Calculations on Ti6AlSiC4 (P-6m2) (+3% biaxial strain in the (0001) plane, other dimensions held) with PBEsol yield an elastic strain energy of 29.46 meV atom⁻¹ and an average in-plane normal stress (+ tensile, − compressive) of 12.29 GPa. Calculations on beta-caesium chloride (-1% [110] uniaxial strain) with PBEsol yield an elastic strain energy of 0.166 meV atom⁻¹ and an axial stress under uniaxial loading (tensile positive) of -0.126 GPa. With PBE, we obtain for monoclinic silver monoxide ((001) plane strained biaxially by -0.8%) an elastic strain energy of 0.556 meV atom⁻¹ and an average in-plane normal stress (+ tensile, − compressive) of -0.606 GPa. With PET-OMAD-S (machine-learned potential), we obtain for monoclinic Co3O6Pd2Pt (#12) (+1.5% biaxial (010) strain at constant perpendicular cell length) an elastic strain energy of 8.496 meV atom⁻¹ and an average in-plane normal stress (+ tensile, − compressive) of 8.651 GPa. With PET-OMat-S+D3(BJ) (machine-learned potential), we obtain for orthorhombic AgSTeY (#25) ((001) plane strained biaxially by +1%) an elastic strain energy of 1.232 meV atom⁻¹ and an average in-plane normal stress (+ tensile, − compressive) of 0.794 GPa. With PET-OMat-S (machine-learned potential), we obtain for hexagonal Ag5Ba (#191) ((0001) plane strained biaxially by +0.8%) an elastic strain energy of 0.579 meV atom⁻¹ and an average in-plane normal stress (+ tensile, − compressive) of 0.484 GPa. With GFN1-xTB (tight binding), we obtain for Al5P3As2 (R3m) (+4.5% biaxial strain in the (0001) plane) an elastic strain energy of 35.41 meV atom⁻¹ and an average in-plane normal stress (+ tensile, − compressive) of 5.439 GPa. Calculations on AgIn (P-6m2) (-1% biaxial strain in the (11-20) plane) with MACE-MPA-0 (machine-learned potential) yield an elastic strain energy of 0.824 meV atom⁻¹ and an average in-plane normal stress (+ tensile, − compressive) of -0.619 GPa. Calculations on a sheet of W2Se3Te (-2% biaxial strain in its plane) with PBE yield an elastic strain energy of 11.62 meV atom⁻¹ and an average in-plane stress (tensile positive) of -2.844 N/m. With LDA, we obtain for tetragonal Bi2ClO4Y (#123) ((110) plane strained biaxially by +2.25%) an elastic strain energy of 9.224 meV atom⁻¹ and an average in-plane normal stress (+ tensile, − compressive) of 3.925 GPa. Calculations on 2H-tungsten(IV) selenide ((0001) plane strained biaxially by -3.6%) with optB88-vdW yield an elastic strain energy of 40.23 meV atom⁻¹ and an average in-plane normal stress (+ tensile, − compressive) of -8.831 GPa. With PET-OMat-S (machine-learned potential), we obtain for hexagonal Ge3N8Si3 (#174) (+0.5% [0001] uniaxial strain) an elastic strain energy of 0.367 meV atom⁻¹ and an axial stress under uniaxial loading (tensile positive) of 2.025 GPa. With PBE+D3(BJ), we obtain for Bi3TeSe2 (P-3m1) (-3% biaxial strain in the (0001) plane) an elastic strain energy of 13.29 meV atom⁻¹ and an average in-plane normal stress (+ tensile, − compressive) of -2.310 GPa. With PET-MAD-S 1.6+D3(BJ) (machine-learned potential), we obtain for orthorhombic antimony sulfide bromide (#62) ((100) plane strained biaxially by -1.2%) an elastic strain energy of 1.213 meV atom⁻¹ and an average in-plane normal stress (+ tensile, − compressive) of -0.606 GPa. With rigid-ion Morse (force field), we obtain for ilmenite-type cobalt metatitanate ((10-10) plane strained biaxially by -3%) an elastic strain energy of 18.58 meV atom⁻¹ and an average in-plane normal stress (+ tensile, − compressive) of -9.765 GPa. With PBEsol, we obtain for orthorhombic NbO5Ta (#25) (sheared by +2.4% between the [100] and [010] axes) an elastic strain energy of 0.510 meV atom⁻¹ and a shear stress of 0.485 GPa.